one-shot HSE06 on r2SCAN+rVV10 orbitals and geometries gives a free-standing (101) film of 8 cation layers cut from monoclinic (P21/c) Hf0.5Zr0.5O2 (Hf and Zr in alternate planes, with 3 H2O taken up on each face per 41 Å² cell) (remark: not checked against measurements; sensitive to the arrangement of H; the k-mesh can miss a band edge) an E$_{ea}$ relative to the bulk conduction-band edge (mean of both sides) of 1.40 eV.
r2SCAN+rVV10 predicts that a free-standing HfO$_2$ slab (parent phase: tetragonal P42/nmc, orientation: (001), cation layers: 2) (top and bottom surfaces each with 2 H$_2$O added per 25 Å², Miller indices of the 3.6 × 3.6 × 5.2 Å cell) (remark: not checked against measurements; it may have no barrier to the lower form; sensitive to the arrangement of H; only metastable; the k-mesh can miss a band edge) has a χ (from bulk CBM, face with higher E$_{vac}$) of 0.71 eV and an electron affinity E$_{vac}$ − E$_C$ (bulk E$_C$, lower of the two faces' vacuum levels) of 0.23 eV.